First-principles data

r2SCAN+rVV10 gives K2U2SnTe6 (C2/m, no. 12) a maximum local spin magnetic moment μ_spin within a sphere of 2.26 μB.
DFT-r2SCAN gives La2FeCuN (P4/mmm, no. 123) a maximum local spin magnetic moment μ_spin within a sphere of 2.14 μB.
DFT-r2SCAN predicts that Ta5Mn4P4 (I4/m, no. 87) has a maximum local spin magnetic moment μ_spin within a sphere of 2.31 μB and an energy difference E_non-AM − EAM between the most stable non-altermagnetic and altermagnetic orders of -120 meV per magnetic atom.
DFT-r2SCAN predicts that Cu3OF5 (P-1) has a maximum local spin magnetic moment μ_spin within a sphere of 0.97 μB.